First-principles data

crystal  space group  functional  result
monoclinic Ti₆TaSn₃  P2₁/m  r2SCAN meta-GGA  theoretical band gap 0.00 eV
monoclinic C₁₀H₈I₄N₂Pd  P2₁/c  r2SCAN+rVV10  mean Bader basin volume (N) 12.0 Å³; mean Bader basin volume (H) 6.7 Å³; mean Bader basin volume (Pd) 22.4 Å³; mean Bader basin volume (C) 11.7 Å³; mean Bader basin volume (I) 48.9 Å³
FeAsO4  I-4  r2SCAN+U  hole mass (in the ab plane) 16 m_e
orthorhombic CsEuSiS₄  P2₁2₁2₁  r2SCAN+rVV10  field gradient Vzz (Cs) 6.50 ×10²¹ V/m²; field gradient's asymmetry (Cs) 0.34; quadrupole coupling size (Cs) 0.539 MHz; highest NQR line (Cs) 0.114 MHz; field gradient Vzz (Si) -0.92 ×10²¹ V/m²; field gradient's asymmetry (Si) 0.49
rhombohedral Y₂AgC  R3̄m  r2SCAN meta-GGA  interband ε2 (0.5 eV) 9.9; interband ε2 (0.75 eV) 4.1; interband ε2 (1 eV) 8.0; interband ε2 (1.25 eV) 12; interband ε2 (1.5 eV) 14; interband ε2 (2 eV) 15
orthorhombic Hf₂MoO₄(PO₄)₂  Pbcn  r2SCAN meta-GGA  electrons per atom (filled shells, Hf 5d) 1.7; band centre from the valence band top (filled shells, Hf 5d) -3.66 eV; electrons per atom (filled shells, Mo 4d) 3.4; band centre from the valence band top (filled shells, Mo 4d) -4.18 eV; electrons per atom (filled shells, P 3p) 1.0; band centre from the valence band top (filled shells, P 3p) -4.93 eV
monoclinic Ba₂Ca₂Bi₃  C2/m  r2SCAN+rVV10  energy above hull 45 meV/atom; cohesive energy 3.46 eV/atom; density 5.80 g/cm³; formation energy with spin-orbit coupling -1.079 eV/atom
Ni8Ge2Si  Immm  r2SCAN meta-GGA  unscreened plasma energy of free electrons 3.77 eV; least unscreened plasma energy over polarisations 3.00 eV; lowest plasmon 18.69 eV; plasmonic quality −ε1/ε2 at 633 nm 0.61; sunlight absorbed by an opaque piece 37 %; daylight through a 10 nm film 31 %
AcScWO6  P-31c  r2SCAN meta-GGA  field gradient Vzz (W) -0.024 ×10²¹ V/m²; field gradient's asymmetry (W) 0.00; field gradient Vzz (O) 1.28 ×10²¹ V/m²; field gradient's asymmetry (O) 0.92; quadrupole coupling size (O) 0.791 MHz; highest NQR line (O) 0.212 MHz
monoclinic Ta₂Nb₂In  C2/m  r2SCAN meta-GGA  electrons per atom (filled shells, In 5p) 2.3; band centre from the Fermi level (filled shells, In 5p) -3.03 eV
monoclinic CsCrP₂TeS₆  C2  r2SCAN+rVV10  formation energy -0.65 eV per atom
monoclinic SrPt₂GaSn  P2₁/m  r2SCAN meta-GGA  volume 21.7 Å³ per atom
tetragonal CrPd₁₅Sn₄  P4/mmm  r2SCAN meta-GGA  net magnetic moment 0.00 μB per atom
tetragonal ThPoO  P4/nmm  r2SCAN+rVV10  theoretical band gap 0.83 eV
triclinic TiTaV₂O₆  P1  r2SCAN+U  bulk modulus 184 GPa
triclinic Ta₃S₅  P1  r2SCAN meta-GGA  elastic constant (C24) 14.1 GPa; elastic constant (C25) 6.9 GPa; elastic constant (C26) -13.8 GPa; elastic constant (C34) 8.0 GPa; elastic constant (C35) 25.2 GPa; elastic constant (C36) -2.2 GPa
Li5Cr3(PO4)4  P1  r2SCAN+U  other spins edge below the valence band top 0.56 eV; other spins edge above the conduction band bottom 0.50 eV
orthorhombic Sc₂Ni₂In  Cmmm  r2SCAN meta-GGA  unscreened plasma energy of free electrons 4.61 eV; least unscreened plasma energy over polarisations 2.70 eV; lowest plasmon 12.50 eV; plasmonic quality −ε1/ε2 at 633 nm 0.05; sunlight absorbed by an opaque piece 41 %; daylight through a 10 nm film 28 %
tetragonal Y₂CuAl₈  P4/mmm  r2SCAN meta-GGA  interband ε2 (3 eV) 22; interband ε2 (5 eV) 7.5
MgPd6In  P-6m2  r2SCAN meta-GGA  states at the Fermi level 0.85 per eV per atom
monoclinic LiAg₅Cl₆  C2/m  r2SCAN meta-GGA  volume 20.7 Å³ per atom
monoclinic NbFePt₃  C2/c  r2SCAN meta-GGA  plasma frequency 3.76 eV; rms Fermi velocity 3.81 ×10⁵ m/s; resistivity times mean free path 15.0 ×10⁻¹⁶ Ω m²; lowest plasma frequency 2.80 eV; highest plasma frequency 4.31 eV; resistivity times mean free path along best axis 12.6 ×10⁻¹⁶ Ω m²
tetragonal CeIr₂Sn₂  P4/nmm  r2SCAN meta-GGA  formation energy -0.63 eV per atom
MgCr2O6  Amm2  HSE06 hybrid DFT  theoretical band gap 3.88 eV